First-principles data

We ran DFT (r2SCAN) on an O vacancy with added F near the interface of amorphous SiO2 on amorphous InGaZnO4 (model 2) (3.2 Å into the amorphous InGaZnO4 from interface 1) (remark: one site in one model; includes a wider rearrangement of the stack; not checked against measurements) and found that its binding energy (positive if bound) relative to interstitial F 7.0 Å into the amorphous InGaZnO₄, Fermi level at the CBM of amorphous InGaZnO₄ is 3.11 eV.